First-principles data

Task: estimate the HSE06 hybrid DFT result for a N–F defect pair (N$_{\mathrm{O}}$–F$_{\mathrm{O}}$) in Hf1 O4 Zr1 (Pc) (polar orthorhombic phase, Hf and Zr in alternate (001) planes, charge +1, spin 1/2, on the O site with 1 Hf and 2 Zr at a mean 2.11 Å and the O site with 2 Hf and 1 Zr at a mean 2.11 Å, about C1 symmetry, nucleus: Zr with 6 O at 2.03 to 2.30 Å and 1 N at 2.22 Å, 2.22 Å from the atom with the most spin) (remark: this charge is never the stable one; the isotropic part is numerically unsure by about 3 MHz; the isotropic part lacks core polarization).
Answer: a$_{iso}$(⁹¹Zr) 10.1 MHz

Task: estimate the r2SCAN on HSE06 geometries result for a vacancy–Cl defect pair (V$_{\mathrm{O}}$–Cl$_{\mathrm{O}}$) in monoclinic ZrO$_{2}$ (P2$_{1}$/c) (charge +2, spin 1/2, on the O site with 3 Zr at a mean 2.09 Å and the O site with 3 Zr at a mean 2.09 Å, about C1 symmetry, nucleus: Zr with 5 O at 2.02 to 2.14 Å and 1 Cl at 2.43 Å, 3.61 Å from the atom with the most spin) (remark: hardly checked against measurements for such a metal; much of the isotropic part may be the PAW potential's error; the isotropic part is numerically unsure by about 3 MHz; the orbital term is left out, and may be large; the isotropic part lacks core polarization; in a test radical the isotropic part was over 25% off the all-electron value).
Answer: a$_{iso}$(⁹¹Zr) -5.35 MHz

Q: What does DD-PBE0 on HSE06 geometries give for a vacancy–F defect pair (V$_{\mathrm{O}}$–F$_{\mathrm{O}}$) in zircon (ZrSiO$_{4}$) (charge -2, spin 1/2, about Cs symmetry, nucleus: Zr with 7 O at 2.23 to 2.79 Å and 1 Si at 2.52 Å, with the most spin) (remark: hardly checked against measurements for such a metal; much of the isotropic part may be the PAW potential's error; the isotropic part is numerically unsure by about 3 MHz; the orbital term is left out, and may be large; the isotropic part lacks core polarization)?
A: The a$_{iso}$(⁹¹Zr) is 95.6 MHz.